Within r2SCAN meta-GGA, a neutral In antisite on the Fe site in tetragonal FeIn$_2$O$_4$ [No. 141] (28-atom supercell) (remark: doubtful) is found to have a density of states N(E) averaged over approximately E$_F$ ± 0.4 eV of 0.147 states/eV per atom. Within HISS, trigonal TiMo$_2$RuN$_4$ [No. 164] is found to have a density of states N(E) averaged over approximately E$_F$ ± 0.4 eV of 0.371 states/eV per atom. Within BEEF-vdW, a Sb atom occupying a Cu lattice site in tetragonal Ba$_2$CuZnO$_4$ [No. 123] (1 of 4 replaced) is found to have a density of states N(E) averaged over approximately E$_F$ ± 0.4 eV of 0.261 states/eV per atom. A neutral Si vacancy defect in tetragonal Ta$_2$TiC$_2$Si [No. 107] (30-atom supercell) was studied in SCAN+rVV10, where its density of states N(E) averaged over approximately E$_F$ ± 0.4 eV equals 0.372 states/eV per atom. A Nb atom occupying a Hf lattice site in monoclinic ScHf$_2$Co$_4$Si$_4$ [No. 12] (1 of 6 replaced) was studied in HSE06 hybrid DFT, where its density of states N(E) averaged over approximately E$_F$ ± 0.4 eV equals 0.386 states/eV per atom. Within HISS, monoclinic Pt$_3$PdTe$_8$ [No. 12] is found to have a density of states N(E) averaged over approximately E$_F$ ± 0.4 eV of 0.274 states/eV per atom. A Zr atom occupying a Ti lattice site in B11 TiAg [No. 129] (1 of 16 replaced) was studied in r2SCAN-L, where its density of states N(E) averaged over approximately E$_F$ ± 0.4 eV equals 0.583 states/eV per atom. A neutral Au vacancy defect in tetragonal Au$_2$AgSn [No. 123] (32-atom supercell) was studied in LDA (VWN), where its density of states N(E) averaged over approximately E$_F$ ± 0.4 eV equals 0.318 states/eV per atom. A Cr atom occupying a Mn lattice site in C38-type MnAlGe (1 of 8 replaced) was studied in MS-PBEl, where its density of states N(E) averaged over approximately E$_F$ ± 0.4 eV equals 0.262 states/eV per atom, its spin polarization near the Fermi level equals 12.77 %, its net spin magnetization integrated over the cell equals 16.34 μB and its largest on-site spin moment equals 2.211 μB. orthorhombic CaZn [No. 63] was studied in SOGGA11, where its density of states N(E) averaged over approximately E$_F$ ± 0.4 eV equals 0.779 states/eV per atom. An Al atom occupying a Zn lattice site (next to 1 Ca, 1 Pd and 12 Zn) in triclinic CaPdZn$_{11}$ [No. 2] (1 of 22 replaced) was studied in WC, where its density of states N(E) averaged over approximately E$_F$ ± 0.4 eV equals 0.314 states/eV per atom. Within r2SCAN meta-GGA, Ge substituting for C in Ni6In2C [P4/mmm] (1 in 4) is found to have a density of states N(E) averaged over approximately E$_F$ ± 0.4 eV of 0.674 states/eV per atom. monoclinic La$_3$PdCu$_3$ [No. 5] was studied in r2SCAN meta-GGA, where its density of states N(E) averaged over approximately E$_F$ ± 0.4 eV equals 0.790 states/eV per atom. Within r2SCAN meta-GGA, a neutral Au-on-Ga antisite (site 1 of 3) in Ni4AuGa3 [P4/mmm] (32-atom cell) is found to have a density of states N(E) averaged over approximately E$_F$ ± 0.4 eV of 0.470 states/eV per atom. A neutral Ti vacancy defect in rhombohedral TiAl$_3$ [No. 166] (36-atom supercell) was studied in HSE06 hybrid DFT, where its density of states N(E) averaged over approximately E$_F$ ± 0.4 eV equals 0.377 states/eV per atom. A Pt atom occupying a Ta lattice site (site 1 of 3) in hexagonal TaSe$_2$ [No. 187] (1 of 16 replaced) was studied in rVV10 (remark: doubtful: the cell isn't fully relaxed), where its density of states N(E) averaged over approximately E$_F$ ± 0.4 eV equals 0.583 states/eV per atom.